Simulation summary

Task: estimate the rigid-ion Morse (force field) result for ordered Mg0.5Zn0.5O (P3m1).
Answer: elastic Debye temperature 418.4 K

Task: estimate the PBE result for the cesium lithium indium chloride Cs2LiInCl6 (P4/mmm).
Answer: hole mass (harmonic mean over directions) 1.855 m_e

Q: What does PBE give for the iron gallium telluride FeGa2Te4 (P-42m) (remark: not the ground state)?
A: The magnetic moment is 0.55 μB/atom.

Task: estimate the PBEsol result for the tungsten titanium vanadium selenide WTi2VSe8 (Cmm2).
Answer: formation energy -0.67 eV/atom

Task: estimate the PBEsol+U result for Cu2O4Si (I-42m) (remark: not the ground state).
Answer: volume 11.3 Å³/atom

Task: estimate the PBEsol result for ordered Ba0.75Sr0.25MoO4 (P1).
Answer: hole mass (harmonic mean over directions) 3.198 m_e

Task: estimate the PBEsol result for the calcium titanium manganese oxide Ca2TiMnO6 (P4/mmm).
Answer: volume 10.8 Å³/atom

Q: What does optB88-vdW give for the yttrium scandium indium nitride YScIn2N4 (Pmm2) ([100] axis strained uniaxially by -0.8%)?
A: The energy relative to the unstrained cell is 0.786 meV/atom and the uniaxial stress, positive in tension is -2.454 GPa.